DFT results

| crystal | symmetry | system | theory | result | measured |
|---|---|---|---|---|---|
| hexagonal AlYCO | P6₃mc | - | HSE06 | E_form -1.75 eV/atom | - |
| perovskite calcium stannate | - | - | r²SCAN | optical dielectric constant 3.94; min. optical phonon freq. 103 cm^-1; maximum phonon frequency ω_max at Γ (with NAC) 726 cm^-1 | - |
| monoclinic MnLiCl₃ | C2/m | - | r²SCAN+U+rVV10 | net spin moment 0.00 Bohr magnetons per atom | - |
| cubic PtGe₂ (platinum digermanide) | Fm3̄m | (211) surface | r²SCAN | workfunction 4.57 eV | - |
| Zr3Sb | I-4 | (110) surface | r²SCAN | E_surf 1.45 J/m2 | - |
| monoclinic AlIn₂AsSe₃ | Cm | - | r²SCAN+rVV10 | bulk modulus B_0 38 GPa | - |
| cubic AlGd₃O | Pm3̄m | - | r²SCAN | E_form -1.43 eV/atom | - |
| GdAlO3 perovskite | Pnma | - | r²SCAN | density 7.45 g cm⁻³; decomposition energy (negative if stable) -20 meV atom⁻¹; energy of cohesion 6.80 eV/atom | density = 7.44 g/cm³ (perovskite, from unit-cell volume) |